Calculated properties

Calculations on PtPb (space group #194) (r2SCAN-optimized geometry) with r2SCAN + Boltzmann transport with a constant mean free path (remark: not checked against measurements) yield a transverse orbital magnetoresistance Δρ/ρ (averaged over three axes, with field times mean free path at 100 T nm) of 0.82 %, a transverse orbital magnetoresistance Δρ/ρ (averaged over three axes, with field times mean free path at 1000 T nm) of 27 %, a longitudinal orbital magnetoresistance Δρ/ρ (averaged over three axes, with field times mean free path at 100 T nm) of 0.46 % and a longitudinal orbital magnetoresistance Δρ/ρ (averaged over three axes, with field times mean free path at 1000 T nm) of 14 %.

Calculations on ZrCd (space group #129) (r2SCAN-optimized geometry) with r2SCAN with spin–orbit coupling + Boltzmann transport with a constant mean free path (remark: not checked against measurements) yield a transverse orbital magnetoresistance Δρ/ρ (averaged over three axes, with field times mean free path at 100 T nm) of 1.2 %, a transverse orbital magnetoresistance Δρ/ρ (averaged over three axes, with field times mean free path at 1000 T nm) of 45 %, a longitudinal orbital magnetoresistance Δρ/ρ (averaged over three axes, with field times mean free path at 100 T nm) of 0.65 % and a longitudinal orbital magnetoresistance Δρ/ρ (averaged over three axes, with field times mean free path at 1000 T nm) of 17 %.

With r2SCAN + Boltzmann transport with a constant mean free path, we obtain for YCo2B2 (space group #139) (r2SCAN-optimized geometry) (remark: not checked against measurements) a transverse orbital magnetoresistance Δρ/ρ (averaged over three axes, with field times mean free path at 100 T nm) of 0.34 %, a transverse orbital magnetoresistance Δρ/ρ (averaged over three axes, with field times mean free path at 1000 T nm) of 13 %, a longitudinal orbital magnetoresistance Δρ/ρ (averaged over three axes, with field times mean free path at 100 T nm) of 0.10 % and a longitudinal orbital magnetoresistance Δρ/ρ (averaged over three axes, with field times mean free path at 1000 T nm) of 2.7 %.

Calculations on pyrite-type NiAs2 (r2SCAN-optimized geometry) with PBEsol + Boltzmann transport with a constant mean free path (remark: not checked against measurements) yield a transverse orbital magnetoresistance Δρ/ρ (averaged over three axes, with field times mean free path at 100 T nm) of 2.6 %, a transverse orbital magnetoresistance Δρ/ρ (averaged over three axes, with field times mean free path at 1000 T nm) of 110 %, a longitudinal orbital magnetoresistance Δρ/ρ (averaged over three axes, with field times mean free path at 100 T nm) of 0.56 % and a longitudinal orbital magnetoresistance Δρ/ρ (averaged over three axes, with field times mean free path at 1000 T nm) of 7.1 %.

Calculations on beta-Mn-type Mo3Al2C (r2SCAN-optimized geometry) with PBEsol + Boltzmann transport with a constant mean free path (remark: not checked against measurements) yield a transverse orbital magnetoresistance Δρ/ρ (averaged over three axes, with field times mean free path at 100 T nm) of 4.2 %, a transverse orbital magnetoresistance Δρ/ρ (averaged over three axes, with field times mean free path at 1000 T nm) of 100 %, a longitudinal orbital magnetoresistance Δρ/ρ (averaged over three axes, with field times mean free path at 100 T nm) of 1.7 % and a longitudinal orbital magnetoresistance Δρ/ρ (averaged over three axes, with field times mean free path at 1000 T nm) of 24 %.

Calculations on Sr10Al4Si6O (space group #71) (crystal structure from r²SCAN, cell edges a, b, c in order of increasing length) with HSE06 + Boltzmann transport with a constant mean free path (remark: not checked against measurements) yield a transverse orbital magnetoresistance Δρ/ρ (averaged over three axes, with field times mean free path at 100 T nm) of 1.5 %, a transverse orbital magnetoresistance Δρ/ρ (averaged over three axes, with field times mean free path at 1000 T nm) of 95 %, a longitudinal orbital magnetoresistance Δρ/ρ (averaged over three axes, with field times mean free path at 100 T nm) of 1.4 % and a longitudinal orbital magnetoresistance Δρ/ρ (averaged over three axes, with field times mean free path at 1000 T nm) of 65 %.

Calculations on ZrNi2Si2 (space group #139) (r2SCAN-optimized geometry) with LAK + Boltzmann transport with a constant mean free path (remark: not checked against measurements) yield a transverse orbital magnetoresistance Δρ/ρ (averaged over three axes, with field times mean free path at 100 T nm) of 0.75 %, a transverse orbital magnetoresistance Δρ/ρ (averaged over three axes, with field times mean free path at 1000 T nm) of 25 %, a longitudinal orbital magnetoresistance Δρ/ρ (averaged over three axes, with field times mean free path at 100 T nm) of 0.37 % and a longitudinal orbital magnetoresistance Δρ/ρ (averaged over three axes, with field times mean free path at 1000 T nm) of 16 %.

Calculations on ZrCu2Cd (space group Fm-3m) (r2SCAN structure) with PBEsol + Boltzmann transport with a constant mean free path (remark: not checked against measurements) yield a transverse orbital magnetoresistance Δρ/ρ (averaged over three axes, with field times mean free path at 100 T nm) of 1.0 %, a transverse orbital magnetoresistance Δρ/ρ (averaged over three axes, with field times mean free path at 1000 T nm) of 49 %, a longitudinal orbital magnetoresistance Δρ/ρ (averaged over three axes, with field times mean free path at 100 T nm) of 0.26 % and a longitudinal orbital magnetoresistance Δρ/ρ (averaged over three axes, with field times mean free path at 1000 T nm) of 5.7 %.